DFT results

[r2SCAN] Cl at an interstitial site in amorphous Ga-Zn oxide (Ga:Zn = 5:1 at. ratio), at a site where it rests at charge -1 as a chloride ion, with Cl bonded to Zn at 2.35 Å, Ga at 2.52 Å, Fermi level at the conduction band minimum, against ½Cl2 (remark: a learned potential made the glass; not checked against measurements; one site in one model; includes a lasting rearrangement of the glass): formation energy (charge -1) = -1.03 eV
[r²SCAN+rVV10//rev-vdW-DF2] SiOC(CF3)(CHC(CF3)(O))* on Ir(100) (remark: the same calculation in rev-vdW-DF2 missed its lab check; some starts fell apart, so it may be short-lived): formation energy (against H2O(g), CH4(g), SiH4(g), HF(g) and H2(g)) = 6.04 eV
[optB88-vdW//rev-vdW-DF2] Rh(cyclo[CH2CH2CHCHCH2CHCHCH]) adsorbed at the (100) face of Rh (remark: the same calculation in rev-vdW-DF2 missed its lab check): formation energy (against Rh(s), CH4(g) and H2(g)) = 6.87 eV
[HSE06] O_i near the HfO2/GaN(0001) interface, 3.3 Å into the GaN from interface 1, the Ga face, (0001), of GaN against HfO2, bonded to 4 Ga at charge +2, bonded to 2 Ga + 1 N at charge 0, Fermi level at the VBM of GaN, against O2 molecules (remark: one site in one model; not checked against measurements): formation energy (charge 0) = 1.76 eV
[RPBE//rev-vdW-DF2] adsorbate cyclo[CH2CHCHCHCHCH] on a RuAl(110) slab with Al and Ru both in the terminating layer (remark: the same calculation in rev-vdW-DF2 missed its lab check): formation energy (against CH4(g) and H2(g)) = 6.73 eV
[RPBE//rev-vdW-DF2] Cu(P(CH3)3) adsorbed on Al/Cu-terminated θ-CuAl2(101) (remark: the same calculation in rev-vdW-DF2 missed its lab check): formation energy (against Cu(s), CH4(g), PH3(g) and H2(g)) = 0.83 eV
[RPBE//rev-vdW-DF2] adsorbed COOH on Mo(110) with preadsorbed N(CH3)2 at 4.5 per nm², 1.12 nm² cell (remark: the same calculation in rev-vdW-DF2 missed its lab check on clean surfaces; the layer rearranges into a higher form than its reference, and a lower one may exist): formation energy (against H2O(g), CH4(g) and H2(g)) = 2.42 eV, change in adsorption energy from the clean surface (positive if weaker) = 0.88 eV
[HSE06] Si3N4/GaN(1-100) interface with a nearby nitrogen vacancy, 3.5 Å into the amorphous Si3N4 from interface 2, at a site bonded to 3 Si, Fermi level at the VBM of GaN, against N2 molecules (remark: one site in one model; the defect moves or rebonds away from this site; not checked against measurements): formation energy (charge -1) = 7.61 eV
[r²SCAN+rVV10//rev-vdW-DF2] atomic C adsorbed on Ru/Si-terminated CsCl-type RuSi(110) precovered with 6.2 CO per nm², 0.97 nm² cell (remark: the same calculation in rev-vdW-DF2 missed its lab check on clean surfaces): formation energy (against CH4(g) and H2(g)) = 2.16 eV, change in adsorption energy from the clean surface (positive if weaker) = -0.14 eV
[r2SCAN] Hf on Si's site near the interface of HfO2 on Si(001), 8.1 Å into the Si from interface 2, the lower (001) face of Si against HfO2, at a site bonded to 4 Si, Fermi level at the VBM of Si, against hcp Hf and Si (remark: one site in one model; includes a wider rearrangement of the stack; its depth differs with its charge; not checked against measurements): formation energy (charge +2) = 2.92 eV, formation energy (charge +1) = 2.84 eV
[HISS] extra O atom at an interstitial site near the amorphous HfO2/amorphous InGa3Zn2O8 interface, 6.3 Å into the amorphous InGa3Zn2O8 from interface 1, bonded to 1 Ga + 1 O at charge +1, bonded to 1 Ga + 1 In + 2 Zn at charge -2, Fermi level at the VBM of amorphous InGa3Zn2O8, against O2 molecules (remark: one site in one model; includes a wider rearrangement of the stack; the defect moves or rebonds away from this site; not converged with the cell's size; its depth differs with its charge; not checked against measurements): formation energy (charge -1) = 4.21 eV
[rev-vdW-DF2] atomic Si adsorbed on Si-terminated PtSi(011) (axes b < a < c) precovered with 15.8 Si per nm², 1.58 nm² cell (remark: this method missed its lab check on clean surfaces; the search may have missed a lower arrangement of the layer): formation energy (against SiH4(g) and H2(g)) = 0.16 eV, change in adsorption energy from the clean surface (positive if weaker) = 0.12 eV